{"compound": "hexagonal Nb4ZnGeC2", "space_group": "P-6m2", "method": "r2SCAN", "colour CIELAB (a*)": 1}
{"compound": "triclinic Rb2SbBrCl6", "space_group": "P-1", "method": "r2SCAN+rVV10 shifted to the HSE06 gap", "direct absorption at 589 nm [per μm]": 28}
{"compound": "2H-WSe2", "system": "Pd on the W site (Pd_W), in the growth that favours it most", "method": "r2SCAN+rVV10 with HSE06 band edges", "formation energy with Fermi level at valence band top (charge -1) [eV]": 3.53, "formation energy with Fermi level at valence band top (charge -2) [eV]": 4.92, "formation energy with Fermi level at valence band top (charge -3) [eV]": 6.70}
{"compound": "rhombohedral YBiSe3", "space_group": "R3m", "method": "r2SCAN+rVV10", "rms displacement along one axis at 0 K (Y) [Å]": 0.041, "rms displacement along one axis at 0 K (Bi) [Å]": 0.037, "rms displacement along one axis at 0 K (Se) [Å]": 0.044}